Computed values

* LuFe<sub>4</sub>Ge<sub>2</sub>(100) surface (space group P4<sub>2</sub>/mnm, #136), 7.0 Å film: PBEsol+DMFT largest lasting moment of a d shell in the paramagnet 1.889 μB, largest instantaneous moment of a d shell 2.397 μB
* TiSnPtSe<sub>6</sub> (space group P312, #149), 2D slab, 1 layer: PBEsol+DMFT largest lasting moment of a d shell in the paramagnet 0.045 μB, largest instantaneous moment of a d shell 1.414 μB
* CaInVF<sub>6</sub> (space group P312, #149): PBEsol+DMFT largest lasting moment of a d shell in the paramagnet 1.964 μB, largest instantaneous moment of a d shell 2.083 μB
* Mg2MnRh3 (space group P4/mmm), neutral Mg vacancy, 24-atom cell: PBEsol+DMFT largest lasting moment of a d shell in the paramagnet 3.633 μB, largest instantaneous moment of a d shell 3.791 μB
* Fe<sub>5</sub>B<sub>2</sub>Si (space group I4/mcm, #140), Ni<sub>Fe</sub> (3-fold site), 1 in 20: PBEsol+DMFT largest lasting moment of a d shell in the paramagnet 1.166 μB, largest instantaneous moment of a d shell 2.035 μB
* rhombohedral BiFeO<sub>3</sub> (space group R3c, #161), Be<sub>Bi</sub>, 1 in 8: PBEsol+DMFT largest lasting moment of a d shell in the paramagnet 4.637 μB, largest instantaneous moment of a d shell 4.673 μB
* MnFe<sub>4</sub>Pt<sub>4</sub>Ni (space group P4mm, #99): PBEsol+DMFT (remark: not the ground state) largest lasting moment of a d shell in the paramagnet 3.720 μB, largest instantaneous moment of a d shell 3.852 μB
* BaCaCoNaN (space group Imma, #74): PBEsol+DMFT largest lasting moment of a d shell in the paramagnet 0.427 μB, largest instantaneous moment of a d shell 1.527 μB, mass enhancement of the quasiparticles 1.432
* L12 CrPt<sub>3</sub> (space group Pm-3m, #221), Au<sub>Pt</sub>, 1 in 24: PBEsol+DMFT largest lasting moment of a d shell in the paramagnet 3.620 μB, largest instantaneous moment of a d shell 3.842 μB
* V<sub>5</sub>S<sub>4</sub> (space group I4/m, #87): PBEsol+DMFT largest lasting moment of a d shell in the paramagnet 0.243 μB, largest instantaneous moment of a d shell 1.857 μB
* zinc-blende MgSe (space group F-43m, #216), Rh<sub>Mg</sub>, 12.5% Rh: PBEsol+DMFT largest lasting moment of a d shell in the paramagnet 2.380 μB, largest instantaneous moment of a d shell 2.479 μB
* Heusler ScNi<sub>2</sub>Al: PBEsol+DMFT largest lasting moment of a d shell in the paramagnet 0.084 μB, largest instantaneous moment of a d shell 1.000 μB, mass enhancement of the quasiparticles 1.240
* VCrFe<sub>4</sub>Pt<sub>18</sub> (space group I4/mmm, #139): PBEsol+DMFT (remark: not the ground state) largest lasting moment of a d shell in the paramagnet 3.517 μB, largest instantaneous moment of a d shell 3.756 μB
* Mo<sub>2</sub>O<sub>3</sub>(10-11) surface (space group R-3c, #167), 9.7 Å film: PBEsol+DMFT largest lasting moment of a d shell in the paramagnet 0.485 μB, largest instantaneous moment of a d shell 1.714 μB, mass enhancement of the quasiparticles 1.476
* Ti<sub>3</sub>WRu<sub>2</sub>, (110) thin film, about 9 Å thick: PBEsol+DMFT largest lasting moment of a d shell in the paramagnet 0.149 μB, largest instantaneous moment of a d shell 1.595 μB, mass enhancement of the quasiparticles 1.107
* ZrS3 (space group P21/m), Co substituting for Zr, 1 in 8: PBEsol+DMFT largest lasting moment of a d shell in the paramagnet 1.305 μB, largest instantaneous moment of a d shell 1.788 μB